compound & symmetry & system & theory & result \\
\hline
Ba1 C1 Cd2 Se1 & P3m1, trigonal & (0001) biaxial strain, ε = +1% & PET-MAD-S 1.6+D3(BJ) (machine-learned potential) & energy relative to the unstrained cell 1.394 meV/atom; mean in-plane stress, positive in tension 0.948 GPa \\
CoNi4Cu5 & P-6m2 & +3% biaxial strain in the (0001) plane, other dimensions held & PET-OMat-S (machine-learned potential) & energy relative to the unstrained cell 24.35 meV/atom; mean in-plane stress, positive in tension 10.78 GPa \\
ordered W$_{0.5}$Mo$_{0.5}$SSe & Pm, monoclinic & (001) biaxial strain, ε = -4.5% & SevenNet-l3i5+D3(BJ) (machine-learned potential) & energy relative to the unstrained cell 60.11 meV/atom; mean in-plane stress, positive in tension -12.60 GPa \\
Br8 Cd1 Li3 Na3 & C2/m, monoclinic & (100) biaxial strain, ε = -0.75% & GGA-PBEsol & energy relative to the unstrained cell 0.357 meV/atom; mean in-plane stress, positive in tension -0.315 GPa \\
osbornite (TiN) & - & (110) biaxial strain, ε = -1% & MEAM (force field) & energy relative to the unstrained cell 3.523 meV/atom; mean in-plane stress, positive in tension -6.014 GPa \\
rutile HfO$_2$ & - & (001) biaxial strain, ε = +1% & PET-MAD-S 1.6+D3(BJ) (machine-learned potential) & energy relative to the unstrained cell 2.882 meV/atom; mean in-plane stress, positive in tension 3.641 GPa \\
O3 W1 & Pm$\bar{3}$m, cubic & under uniaxial strain of -2% in the [110] direction & GGA-PBE & energy relative to the unstrained cell 4.092 meV/atom; uniaxial stress, positive in tension -4.708 GPa \\
α-quartz GeO2 & P3221 & +0.75% biaxial strain in the (11-20) plane & rigid-ion Morse (force field) & energy relative to the unstrained cell 0.196 meV/atom; mean in-plane stress, positive in tension 0.271 GPa \\